Calculated properties

La3CoPt (P2_1/c) by r2SCAN meta-GGA => Bader partial charge averaged over La sites 1.05 e, Bader partial charge averaged over Co sites -1.14 e, Bader partial charge averaged over Pt sites -2.01 e
Fe4Ni15As (P4/mmm) by r2SCAN meta-GGA => Bader partial charge averaged over Fe sites 0.53 e, Bader partial charge averaged over Ni sites -0.13 e, Bader partial charge averaged over As sites -0.24 e
Ca5Al2Si2N8 (Pbcn) by r2SCAN meta-GGA => Bader partial charge averaged over Ca sites 1.48 e, Bader partial charge averaged over Al sites 2.47 e, Bader partial charge averaged over Si sites 3.11 e, Bader partial charge averaged over N sites -2.32 e
La7Co2Sn3 (Cmmm) by r2SCAN meta-GGA => Bader partial charge averaged over La sites 1.12 e, Bader partial charge averaged over Co sites -1.26 e, Bader partial charge averaged over Sn sites -1.77 e
Sc2Co3Al9 (Cmcm) by r2SCAN meta-GGA => Bader partial charge averaged over Sc sites 1.44 e, Bader partial charge averaged over Co sites -4.13 e, Bader partial charge averaged over Al sites 1.06 e
Y3MnAu5 (R-3) by r2SCAN meta-GGA => Bader partial charge averaged over Y sites 1.82 e, Bader partial charge averaged over Mn sites 0.87 e, Bader partial charge averaged over Au sites -1.26 e
BaPbCd2F8 (I-4m2) by r2SCAN meta-GGA => Bader partial charge averaged over Ba sites 1.71 e, Bader partial charge averaged over Pb sites 1.62 e, Bader partial charge averaged over Cd sites 1.53 e, Bader partial charge averaged over F sites -0.80 e
Ti4TaAl5 (P4/mmm) by r2SCAN meta-GGA => Bader partial charge averaged over Ti sites 0.76 e, Bader partial charge averaged over Ta sites -0.28 e, Bader partial charge averaged over Al sites -0.55 e
Sc6MnRu5 (Immm) by r2SCAN meta-GGA => Bader partial charge averaged over Sc sites 1.47 e, Bader partial charge averaged over Mn sites -0.44 e, Bader partial charge averaged over Ru sites -1.67 e
PdSb2S4 (P2_1/c) by r2SCAN+rVV10 => Bader partial charge averaged over Pd sites 0.39 e, Bader partial charge averaged over Sb sites 1.23 e, Bader partial charge averaged over S sites -0.71 e
Rb2GeW3O12 (C2) by r2SCAN meta-GGA => Bader partial charge averaged over Rb sites 0.92 e, Bader partial charge averaged over Ge sites 2.63 e, Bader partial charge averaged over W sites 3.14 e, Bader partial charge averaged over O sites -1.16 e
Mg6PdSb2 (P-62m) by r2SCAN meta-GGA => Bader partial charge averaged over Mg sites 1.50 e, Bader partial charge averaged over Pd sites -4.02 e, Bader partial charge averaged over Sb sites -2.50 e
Cr5Al (Cmmm) by r2SCAN meta-GGA => Bader partial charge averaged over Cr sites -0.09 e, Bader partial charge averaged over Al sites 0.46 e
Y2InBi (Cmcm) by r2SCAN+rVV10 => Bader partial charge averaged over Y sites 1.63 e, Bader partial charge averaged over In sites -1.50 e, Bader partial charge averaged over Bi sites -1.77 e
Hf4Nb2C3S3 (C2/c) by r2SCAN meta-GGA => Bader partial charge averaged over Hf sites 1.88 e, Bader partial charge averaged over Nb sites 1.47 e, Bader partial charge averaged over C sites -2.12 e, Bader partial charge averaged over S sites -1.36 e
La2IrCuSn4 (Amm2) by r2SCAN meta-GGA => Bader partial charge averaged over La sites 1.52 e, Bader partial charge averaged over Ir sites -1.52 e, Bader partial charge averaged over Cu sites -0.51 e, Bader partial charge averaged over Sn sites -0.25 e